Calculated properties

- hafnon (hafnium silicate), point defect Fe_i, minimum-energy geometry along the jump path: HSE06 (remark: not checked against measurements) relaxation volume in charge state +3 with the Fermi level at the valence band maximum 12.3 Å^3, V_rel (q = +3, E_F = CBM) 24.1 Å^3
- alpha-alumina (R-3c), point defect Pb_Al, minimum-energy configuration at every charge state: HSE06 (remark: not checked against measurements) Ω_rel at q = 0 15.4 Å^3